DFT (PBEsol) predicts that HfZr3 (No. 194) (biaxially strained by -1.6% in the (0001) plane) (remark: doubtful) has an elastic strain energy of 6.149 meV atom⁻¹.